Nb12Al3Sn (space group Pmmm, No. 47), neutral aluminum antisite on the niobium site (site 2 of 5), 32-atom host supercell, chemical potentials taken from the elemental phases
functional: PET-OMAD-S (machine-learned potential)
formation energy: -0.12 eV

VSnSe4 (space group P2/m)
functional: r2SCAN+D3(BJ)
remark: doubtful: the cell and its end members may not have kept one structure
mixing energy relative to SnSe2 and VSe2 in the P-3m1 structure: 75.19 meV atom⁻¹